With PET-OMat-S+D3(BJ) (machine-learned potential), we obtain for the cadmium mercury zinc telluride Cd₃Hg₂Zn₂Te₇ [R3m] a c44 of 12.20 GPa.
With DFT (PBE), we obtain for wurtzite GaN(101̄0) surface (t_film = 11.0 Å) (remark: doubtful: it includes the strain energy of another functional's geometry) a surface formation energy of 1.8 J m-2.
Calculations on Cl substituting for N (site 2 of 4) in Hf5ZrN6 [P2/m] (1 in 12) with DFT (PBEsol) yield a lattice constant a of 5.587 Å, a lattice parameter b of 3.227 Å, a c of 7.884 Å, a ⟨dNN⟩ (dopant site, 6-fold coordination) of 2.481 Å and a volume change per atom of 3.887 %.
With SCAN, we obtain for Cu substituting for Pd in C15 Laves phase BaPd2 [Fd-3m] (1 in 16) (remark: doubtful: it includes the strain energy of another functional's geometry) a substitution energy E_sub of 1.1 eV.